Simulation summary

Q: What does r²SCAN give for (Sr, Sn)-codoped w-AlN with Sr on 12.5% and Sn on 12.5% of cation sites (fully relaxed Al$_{36}$Sr$_6$Sn$_6$N$_{48}$ supercell, one special quasi-random structure) (remark: not checked against measurements)?
A: The a is 3.264 Å and the cell parameter c is 5.220 Å.

Task: estimate the PBE0-D3(BJ) result for gaseous PdI.
Answer: r(Pd-I) between the central atom and the ligand 2.519 Å, IAO partial charge of the central Pd atom 0.39 e and QTAIM atomic charge q(Pd) at the central atom 0.32 e

Task: estimate the LAK on r2SCAN geometries result for an O atom (bonded to 2 In and 1 Ga; 3.87 Å from the defect) at interstitial H (charge +1; as a hydroxyl; nearest metals Ga at 2.4 Å, Ga at 2.5 Å, In at 2.5 Å, In at 2.6 Å and Zn at 3.3 Å) in InGaZnO$_4$ in the amorphous phase (remark: such values missed their lab check; a learned potential made the glass).
Answer: ¹⁷O quadrupole coupling constant (C_Q) -3.99 MHz

Task: estimate the transition-state theory on HSE06-D3(BJ)//r2SCAN+rVV10 (no better than guessing on published processes) result for the initial uptake of dichlorobis(cyclopentadienyl)hafnium with no inhibitor on a-Si$_3$N$_4$ [4.3 NH$_2$ + 4.3 NH per nm²] in comparison with a-SiO$_2$ [4.1 OH per nm²] (precursor pressure of 10 Pa) (remark: r2SCAN+rVV10 missed its lab check on sticking probabilities; first steps on ideal surfaces, not a film's selectivity; one patch of a glass that a learned potential made; the reference surface relaxed to a lower form; the slab has a lower form; this approach missed its lab check on selectivity; uptake on SiO2 may be too low).
Answer: log10(R_Si$_3$N$_4$/R_SiO$_2$) for uptake at 250 °C -2.7 and log10(R_Si$_3$N$_4$/R_SiO$_2$) for uptake at 350 °C -1.7

Task: estimate the PBE0-D3(BJ)//ωB97X-D3(BJ) result for gaseous RuF(NH2) (name: amidofluororuthenium).
Answer: electronic energy of the S = 1 state relative to the S = 2 state 0.45 eV

Q: What does a mean-field microkinetic model on rev-vdW-DF2 (worse than guessing on published processes) give for Mo thermal ALD on Mo(321) with Mo(C$_6$H$_6$)$_2$ as the precursor and HCOOH as the co-reactant (doses: 10 Pa for 2 s then 100 Pa for 10 s, with 5 s purges) (remark: this model missed its lab check; every site acts as a step edge in the model; the precursor already loosens a ligand as it lands; the model has no sink for the precursor's carbon, so any that stays limits growth; saturation is unsure, as dense layers rebuild the surface; no growth of Mo, with solid MoC favoured; that may be false, as this functional puts deposition too far uphill)?
A: The net Mo GPC at 100 °C is 0.00 atoms/nm².

Task: estimate the HSE06 result for a Ga dangling bond (backed by three N) with added H near the interface of SiO2 on the polar faces of GaN (0.7 Å inside GaN from interface 1, SiO$_2$/GaN on the (0001) Ga face) (remark: one site in one model; the passivant doesn't stay bonded at the defect; the defect moves or rebonds away from this site).
Answer: total spin magnetization in charge state +1 1 μB and Hirshfeld spin moment of the Ga atom carrying the most spin, charge state +1 0.44 μB

Task: estimate the transition-state theory on rev-vdW-DF2//r2SCAN+rVV10 result for the reaction Ru(EtCp)(dmpd) → Ru(dmpd)* + EtCp* (Ru(EtCp)(dmpd) = (2,4-dimethylpentadienyl)(ethylcyclopentadienyl)ruthenium) at a full inhibitor layer of acetylacetone (enol) (bound by Hacac → C5H7O2* + ½ H2; 3.4 per nm²) on clean (100) surface of TiN (cell footprint 1.78 nm², gas pressure set to 10 Pa) (remark: not checked against measurements; a surface atom is drawn up, over an unknown barrier; from a constrained structure, not a true saddle; its electronic state is in doubt; the final products' energy is unknown; with estimated vibrations).
Answer: log₁₀ of the net reaction rate per surface site (s⁻¹) at 150 °C, side reactions ignored -63.4, log₁₀ of the net reaction rate per surface site (s⁻¹) at 250 °C, side reactions ignored -51.6 and log₁₀ of the net reaction rate per surface site (s⁻¹) at 350 °C, side reactions ignored -43.4

Task: estimate the HSE06 result for the C-O pair (C$_{\mathrm{N}}$–O$_{\mathrm{i}}$) in β-trisilicon tetranitride (lowest-energy structure taken separately for each charge) (remark: its two charges lie on unlike sites or axes; not checked against measurements).
Answer: ε(+1/0) − E$_v$ 1.26 eV, rate of change with pressure of E$_T$ − E$_V$ for the (+1/0) level -49 meV/GPa and d[E$_C$ − ε(+1/0)]/dP 63 meV/GPa

Task: estimate the r2SCAN + a Boltzmann size-effect model result for Heusler Cu2HfAl [Fm-3m] ((110) top surface, current along [1-10], single crystal with fully diffuse surfaces) (remark: not checked against measurements; its bulk resistivity comes from a calculation that missed its lab check).
Answer: square-wire resistivity at 295 K and 5 nm linewidth 39.0 μΩ·cm, square-wire resistivity at 295 K and 10 nm linewidth 25.1 μΩ·cm and square-wire resistivity at 295 K and 20 nm linewidth 18.5 μΩ·cm

Task: estimate the PBEsol result for Mg on a lattice site (MgSi) in elemental silicon (net charge -2 e).
Answer: diagonal element of the isotropic on-site force-constant matrix of Mg 8.1 eV/Å²

Q: What does B2GP-PLYP-D3(BJ)//ωB97X-D3(BJ) give for gaseous TaMe3⁻ (doublet, anion of: trimethyltantalum) (remark: a ground state's spin is unsure; spin-contaminated)?
A: The ΔE$_{elec}$ (quartet − doublet) is 0.10 eV.